Simulation summary

compound, symmetry, system, theory, result, expt.
Ge1 Hf1 Nb1 O8 Zr1, Pm, -, DFT (PBEsol), density of states within about 0.4 eV of the Fermi energy 0.223 states/eV per atom, -
ReCoP, Pnma, "(010) surface, 5.7 Å film", vdW-DF-C09, WF 5.10 eV, -
C3 Mo2 Nb3 Ti1, P3m1, "N incorporated on the C sublattice (NC) (next to 3 Mo and 3 Nb), x_N = 8.33%", r2SCAN meta-GGA, density of states within about 0.4 eV of the Fermi energy 0.499 states/eV per atom, -
β-Sn₃N₄, -, "(101̄0) facet, film thickness 7.6 Å", HSE06 hybrid DFT, computed bandgap 0.42 eV, "bulk Sn3N4 (γ, spinel, Fd-3m): band gap 1.55 eV"